At the MACE-MPA-0 (machine-learned potential) level, rock-salt TiN (space group Fm-3m) shows a G_Hill of 163.9 GPa, an E_Hill of 401.4 GPa, a stiffness matrix element C11 of 542.7 GPa, a stiffness matrix element C12 of 92.23 GPa and a stiffness matrix element C44 of 132.3 GPa. In experiments on it, the shear modulus is 210 GPa (polycrystal, 298 K), the Young's modulus is 350 GPa, the C11 is 631 GPa (cubic), the C12 is 165 GPa (cubic) and the C44 is 170 GPa (cubic).
According to PET-MAD-S 1.6 (machine-learned potential), C4 Hf3 Mo1 (space group R-3m) has a G_Hill of 169.1 GPa, an E_Hill of 412.8 GPa, a stiffness matrix element C11 of 479.5 GPa, a stiffness matrix element C12 of 140.2 GPa, a stiffness matrix element C13 of 140.4 GPa and a stiffness matrix element C33 of 417.4 GPa.
At the SevenNet-l3i5+D3(BJ) (machine-learned potential) level, Cd2SnGeO6 (space group R3) shows a G_Hill of 71.76 GPa, an E_Hill of 187.7 GPa, a stiffness matrix element C11 of 309.9 GPa, a stiffness matrix element C12 of 148.7 GPa, a stiffness matrix element C13 of 107.8 GPa and a stiffness matrix element C33 of 184.4 GPa.
At the SevenNet-l3i5 (machine-learned potential) level, Ge9 Pb1 (space group Imm2) shows a G_Hill of 21.09 GPa, an E_Hill of 56.04 GPa, a Poisson's ratio (Voigt–Reuss–Hill average) of 0.328, a longitudinal wave velocity of the polycrystalline aggregate of 3.834 km s⁻¹, a S-wave velocity of the polycrystalline material of 1.938 km s⁻¹ and a Debye temperature (elastic) of 219.9 K.
At the PET-OMat-S (machine-learned potential) level, As4 Ga3 In3 Sb2 (space group P3m1) shows a G_Hill of 24.61 GPa, an E_Hill of 62.79 GPa, a stiffness matrix element C11 of 80.66 GPa, a stiffness matrix element C12 of 30.02 GPa, a stiffness matrix element C13 of 26.17 GPa and a stiffness matrix element C33 of 94.36 GPa.
At the MACE-MPA-0 (machine-learned potential) level, Cs3 Nb1 O8 (space group I-42m) shows a G_Hill of 12.35 GPa, an E_Hill of 32.74 GPa, a stiffness matrix element C11 of 58.53 GPa, a stiffness matrix element C12 of 20.75 GPa, a stiffness matrix element C13 of 17.94 GPa and a stiffness matrix element C33 of 52.18 GPa.
According to PET-OMat-S (machine-learned potential), Al8BGe5 (space group R-3m) has a G_Hill of 14.66 GPa, an E_Hill of 40.71 GPa, a stiffness matrix element C11 of 83.29 GPa, a stiffness matrix element C12 of 53.37 GPa, a stiffness matrix element C13 of 42.42 GPa and a stiffness matrix element C33 of 105.9 GPa.
According to PBEsol, Ni3 O6 S1 (space group R3) (remark: not the ground state) has a G_Hill of 73.82 GPa, an E_Hill of 193.5 GPa, a stiffness matrix element C11 of 330.9 GPa, a stiffness matrix element C12 of 151.4 GPa, a stiffness matrix element C13 of 93.16 GPa and a stiffness matrix element C33 of 236.7 GPa.
According to MACE-MPA-0 (machine-learned potential), As1 Ga4 P2 Sb1 (space group Cm) has a G_Hill of 32.43 GPa and an E_Hill of 83.04 GPa.
At the MACE-MPA-0 (machine-learned potential) level, Al2 O6 Sn1 Sr1 (space group P4/mmm) shows a G_Hill of 50.59 GPa, an E_Hill of 137.7 GPa, a stiffness matrix element C11 of 218.4 GPa, a stiffness matrix element C12 of 157.0 GPa, a stiffness matrix element C13 of 112.4 GPa and a stiffness matrix element C33 of 289.9 GPa.
At the PBEsol level, simple cubic Sn shows a G_Hill of 13.48 GPa, an E_Hill of 37.37 GPa, a stiffness matrix element C11 of 127.8 GPa, a stiffness matrix element C12 of 18.12 GPa and a stiffness matrix element C44 of 2.26 GPa. Experiment gives Sn (I41/amd) a shear modulus of 21 GPa. Experiment gives Sn (β, I41/amd) a Young's modulus of 54 GPa.
At the MACE-MPA-0 (machine-learned potential) level, Sb1 Te3 Tl3 (space group R3m) (remark: doubtful: it relaxed to a cell whose proportions differ from the given one's by over 8%) shows a G_Hill of 4.72 GPa, an E_Hill of 12.65 GPa, a stiffness matrix element C11 of 18.91 GPa, a stiffness matrix element C12 of 8.80 GPa, a stiffness matrix element C13 of 10.62 GPa and a stiffness matrix element C33 of 21.72 GPa.
According to PET-OMat-S (machine-learned potential), Ni1 S1 (space group Fm-3m) has a G_Hill of 41.42 GPa, an E_Hill of 111.4 GPa, a stiffness matrix element C11 of 234.5 GPa, a stiffness matrix element C12 of 61.74 GPa, a stiffness matrix element C44 of 24.08 GPa and a Poisson's ratio (Voigt–Reuss–Hill average) of 0.344.
According to SevenNet-0 (machine-learned potential), rock salt TaC (space group Fm-3m) (at 3 gigapascals) has a G_Hill of 129.8 GPa, an E_Hill of 344.2 GPa, a stiffness matrix element C11 of 641.9 GPa, a stiffness matrix element C12 of 172.2 GPa and a stiffness matrix element C44 of 85.37 GPa. When TaC (B1, Fm-3m) at ambient pressure is measured, the C11 is 550 GPa (single crystal, neutron data), the C12 is 150 GPa (single crystal, neutron data) and the C44 is 153 GPa (single crystal, ultrasonics). When TaC (Fm-3m) at ambient pressure is measured, the shear modulus is 221 GPa and the Young's modulus is 550 GPa.
At the MACE-MPA-0 (machine-learned potential) level, Pb2Ge3C5 (space group C2) shows a G_Hill of 72.52 GPa and an E_Hill of 192.0 GPa.
At the LDA level, cubic GaAs shows a G_Hill of 45.93 GPa, an E_Hill of 114.0 GPa, a stiffness matrix element C11 of 116.3 GPa, a stiffness matrix element C12 of 52.06 GPa and a stiffness matrix element C44 of 58.38 GPa. As measured, it has a shear modulus of 48.8 GPa (zincblende, isotropic polycrystal average), a Young's modulus of 124 GPa, a C11 of 118.8 GPa (zinc blende), a C12 of 53.8 GPa (zinc blende, 300 K) and a C44 of 59.5 GPa (cubic).
According to MACE-MPA-0 (machine-learned potential), Ac1 N1 (space group P63mc) has a G_Hill of 12.88 GPa, an E_Hill of 35.92 GPa, a stiffness matrix element C11 of 103.9 GPa, a stiffness matrix element C12 of 77.32 GPa, a stiffness matrix element C13 of 60.95 GPa and a stiffness matrix element C33 of 48.78 GPa.
According to MACE-MPA-0 (machine-learned potential), C1 Fe2 Ti1 (space group Fm-3m) has a G_Hill of 52.04 GPa, an E_Hill of 150.1 GPa, a stiffness matrix element C11 of 607.8 GPa, a stiffness matrix element C12 of 339.4 GPa, a stiffness matrix element C44 of 24.14 GPa and a Poisson's ratio (Voigt–Reuss–Hill average) of 0.442.
At the EAM (force field) level, Fe1 Pd1 Pt2 (space group Pmmm) shows a G_Hill of 66.55 GPa, an E_Hill of 183.7 GPa, a Poisson's ratio (Voigt–Reuss–Hill average) of 0.380, a longitudinal wave velocity of the polycrystalline aggregate of 4.551 km s⁻¹, a S-wave velocity of the polycrystalline material of 2.002 km s⁻¹ and a Debye temperature (elastic) of 280.4 K.
At the MEAM (force field) level, MnFeCo2Ni4 (space group Pmm2) shows a G_Hill of 78.89 GPa and an E_Hill of 208.3 GPa.
According to GFN1-xTB (tight binding), Al1 Ga3 In2 P6 (space group Cm) has a G_Hill of 35.11 GPa, an E_Hill of 90.56 GPa, a Poisson's ratio (Voigt–Reuss–Hill average) of 0.290, a hardness (Vickers, empirical estimate) of 5.302 GPa, a longitudinal wave velocity of the polycrystalline aggregate of 5.527 km s⁻¹ and a S-wave velocity of the polycrystalline material of 3.007 km s⁻¹.
At the PET-OMat-S (machine-learned potential) level, Cl1 Co2 P1 (space group P-4m2) shows a G_Hill of 28.61 GPa, an E_Hill of 76.34 GPa, a stiffness matrix element C11 of 97.55 GPa, a stiffness matrix element C12 of 40.46 GPa, a stiffness matrix element C13 of 56.57 GPa and a stiffness matrix element C33 of 263.1 GPa.
According to LDA, In1 N1 (space group F-43m) has a G_Hill of 56.03 GPa, an E_Hill of 149.2 GPa, a stiffness matrix element C11 of 186.9 GPa, a stiffness matrix element C12 of 127.6 GPa, a stiffness matrix element C44 of 85.70 GPa and a Poisson's ratio (Voigt–Reuss–Hill average) of 0.331.
According to PET-OMat-S (machine-learned potential), Cu1 Na1 S1 (space group P4/nmm) has a G_Hill of 25.92 GPa, an E_Hill of 66.26 GPa, a stiffness matrix element C11 of 96.83 GPa, a stiffness matrix element C12 of 24.33 GPa, a stiffness matrix element C13 of 32.70 GPa and a stiffness matrix element C33 of 75.89 GPa.